nitrogen-doped t-ZrO₂ (P42/nmc), anion-site dopant fraction 3.12%, compensating oxygen-vacancy fraction 1.56% of O sites, lattice-matched to the (111) plane of the polar phase at -2% biaxial strain, in its own lowest-energy orientation, Zr₃₂O₆₁N₂ supercell; PBEsol (remark: not checked against measurements; the tetragonal cell is distorted, and is tetragonal only on average); pseudocubic short-axis length: 5.069 Å; intermediate pseudocubic lattice constant: 5.070 Å; longest pseudocubic lattice parameter: 5.153 Å
tetragonal (P42/nmc) ZrO₂ co-doped with La on 6.25% and Y on 6.25% of the cation sites, with compensating vacancies on 3.12% of the O sites, cell and ions relaxed to zero stress, single Zr₂₈La₂Y₂O₆₂ SQS cell; r2SCAN+rVV10 (remark: not checked against measurements); pseudocubic short-axis length: 5.140 Å; intermediate pseudocubic lattice constant: 5.141 Å; longest pseudocubic lattice parameter: 5.190 Å
m-phase Hf₀.₅Zr₀.₅O₂ (P21/c) with a cerium content of 6.25% of all cations, +2% biaxial strain relative to the polar phase's (001) plane, lowest-energy orientation for this phase, one Hf₁₅Zr₁₅Ce₂O₆₄ SQS cell; r2SCAN (remark: not checked against measurements); pseudocubic short-axis length: 5.174 Å; intermediate pseudocubic lattice constant: 5.180 Å; longest pseudocubic lattice parameter: 5.392 Å
antipolar orthorhombic (Pbca) Hf0.5Zr0.5O2 with Sc on 6.25% of the cation sites and compensating vacancies on 1.56% of the O sites, clamped to the polar phase's (111) plane at -3% biaxial strain, in its own lowest orientation, one quasi-random Hf15Zr15Sc2O63 cell; r2SCAN (remark: not checked against measurements); pseudocubic short-axis length: 4.984 Å; intermediate pseudocubic lattice constant: 5.036 Å; longest pseudocubic lattice parameter: 5.184 Å
polar orthorhombic (Pca21) ZrO2 with Al on 6.25% of the cation sites and compensating vacancies on 1.56% of the O sites, clamped to the polar phase's (001) plane at -1% biaxial strain, in its own lowest orientation, one quasi-random Zr30Al2O63 cell; LDA (remark: not checked against measurements); pseudocubic short-axis length: 4.950 Å; intermediate pseudocubic lattice constant: 5.052 Å; longest pseudocubic lattice parameter: 5.138 Å
tetragonal (P42/nmc) ZrO2 with Mg on 6.25% of the cation sites and compensating vacancies on 3.12% of the O sites, clamped to the polar phase's (001) plane at -2% biaxial strain, in its own lowest orientation, one quasi-random Zr30Mg2O62 cell; PBEsol (remark: not checked against measurements); pseudocubic short-axis length: 4.955 Å; intermediate pseudocubic lattice constant: 5.123 Å; longest pseudocubic lattice parameter: 5.163 Å
monoclinic P21/c ZrO₂ co-doped with Sc (6.25%) and Mo (3.12%) on the cation sublattice, cell and ions relaxed to zero stress, single Zr₂₉Sc₂MoO₆₄ SQS cell; LDA (remark: not checked against measurements); pseudocubic short-axis length: 5.073 Å; intermediate pseudocubic lattice constant: 5.169 Å; longest pseudocubic lattice parameter: 5.230 Å
ZrO₂ in the tetragonal P42/nmc structure with Ca replacing 3.12% of the cations, charge-balanced by vacancies on 1.56% of the O sites, cell and ions relaxed to zero stress, single Zr₃₁CaO₆₃ SQS cell; r2SCAN (remark: not checked against measurements); pseudocubic short-axis length: 5.102 Å; intermediate pseudocubic lattice constant: 5.102 Å; longest pseudocubic lattice parameter: 5.215 Å
O-deficient, Sc-doped monoclinic HfO₂ (P21/c), 12.5% of cation sites holding Sc and 3.12% of O sites empty for charge neutrality, +2% biaxial strain relative to the polar phase's (111) plane, lowest-energy orientation for this phase, one Hf₂₈Sc₄O₆₂ SQS cell; r2SCAN+rVV10 (remark: not checked against measurements); pseudocubic short-axis length: 4.948 Å; intermediate pseudocubic lattice constant: 5.097 Å; longest pseudocubic lattice parameter: 5.297 Å
tetragonal (P42/nmc) Hf₀.₅Zr₀.₅O₂ doped with 6.25 at.% Si (cation basis), -2% biaxial strain relative to the polar phase's (001) plane, lowest-energy orientation for this phase, one Hf₁₅Zr₁₅Si₂O₆₄ SQS cell; r2SCAN+rVV10 (remark: not checked against measurements; the tetragonal cell is distorted, and is tetragonal only on average); pseudocubic short-axis length: 4.922 Å; intermediate pseudocubic lattice constant: 5.188 Å; longest pseudocubic lattice parameter: 5.232 Å
tetragonal (P42/nmc) HfO2 with Al on 6.25% of the cation sites and compensating vacancies on 1.56% of the O sites, clamped to the polar phase's (001) plane at +3% biaxial strain, in its own lowest orientation, one quasi-random Hf30Al2O63 cell; r2SCAN+rVV10 (remark: not checked against measurements; the tetragonal cell is distorted, and is tetragonal only on average); pseudocubic short-axis length: 4.988 Å; intermediate pseudocubic lattice constant: 5.148 Å; longest pseudocubic lattice parameter: 5.379 Å
monoclinic (P21/c) ZrO2 with Te on 3.12% of the cation sites, stress-free, one quasi-random Zr31TeO64 cell; r2SCAN+rVV10 (remark: not checked against measurements); pseudocubic short-axis length: 5.141 Å; intermediate pseudocubic lattice constant: 5.232 Å; longest pseudocubic lattice parameter: 5.311 Å